DFT results

1. gaseous In(CH2Ph)Cl2, name: (benzyl)dichloroindium: binary-encounter-Bethe (BEB) theory on Hartree-Fock orbitals with an ωB97M-V threshold (remark: not checked against measurements) total cross section for ionization by electron impact at 70 eV 24.1 Å², total cross section for ionization by electron impact at 100 eV 23.5 Å², total cross section for ionization by electron impact at 200 eV 18.7 Å², total cross section for ionization by electron impact at 500 eV 11.1 Å², total cross section for ionization by electron impact at 1000 eV 6.77 Å²